Relaxed structures from a DFT study of a free-standing (100) film of 8 cation layers cut from tetragonal (P42/nmc) Hf0.5Zr0.5O2; indexed on a 3.6 × 3.6 × 5.2 Å cell, Hf and Zr in alternate planes, with 3 H2O taken up on each face per 37 Å² cell

They can include metastable forms, forms that only their symmetry keeps from distorting, and reference structures, such as a clean host or a free molecule. Many lattices were held, and may come from another functional. Learned potentials proposed many of the starting structures, and made any amorphous part.

A film (12 H, 8 Hf, 38 O and 8 Zr atoms), relaxed in r2SCAN+rVV10:
66
Lattice="5.1805 0 0 0 7.1601 0 0 0 31.7" pbc="T T F"
H 0.311 4.02 6.986
O 4.609 4.401 7.094
H 2.957 7.02 7.112
H 3.138 3.516 7.215
H 2.386 2.133 7.525
O 2.296 3.131 7.579
O 2.63 0.45 7.797
H 4.639 4.84 7.966
H 4.466 1.97 8.718
O 1.08 5.312 9.486
O 4.11 2.29 9.551
O 3.591 5.323 9.559
Hf 2.25 6.97 9.705
O 1.432 1.711 9.84
Zr 2.288 3.586 9.823
Zr 4.864 5.344 11.159
O 3.561 0.138 11.254
Hf 5.119 1.753 11.387
O 0.889 3.652 11.443
O 3.492 3.565 11.489
O 0.934 7.014 11.457
O 1.468 1.79 13.089
O 4.158 5.488 13.13
O 4.072 1.748 13.214
Zr 2.558 7.138 13.226
Hf 2.524 3.542 13.3
O 1.612 5.332 13.399
O 1.041 0.029 14.932
Hf 0.016 5.368 14.912
Zr 5.15 1.776 14.972
O 1.043 3.528 15.032
O 3.646 3.62 14.975
O 3.641 7.146 15.017
O 1.598 1.699 16.817
O 4.155 1.841 16.801
O 1.558 5.423 16.754
O 4.17 5.35 16.755
Hf 2.662 7.119 16.801
Zr 2.601 3.591 16.857
O 0.96 3.56 18.322
Hf 0.126 1.729 18.486
Zr 0.03 5.344 18.537
O 3.745 7.134 18.54
O 3.599 3.721 18.671
O 1.164 7.122 18.706
O 4.288 1.778 20.289
O 1.705 1.911 20.3
O 1.694 5.176 20.34
Zr 2.692 7.132 20.389
O 4.241 5.504 20.523
Hf 2.954 3.553 20.633
O 1.176 7.092 21.878
Zr 0.33 1.813 21.955
Hf 0.403 5.168 22.061
O 4.246 3.546 22.207
O 3.701 0.521 22.272
O 1.583 3.503 22.319
H 3.311 0.256 23.11
H 2.746 2.98 23.842
O 0.152 5.836 23.985
H 0.355 0.32 24.237
O 0.399 1.326 24.185
H 1.276 1.626 24.545
H 3.675 2.113 24.714
O 2.775 2.465 24.671
H 5.056 5.258 24.7
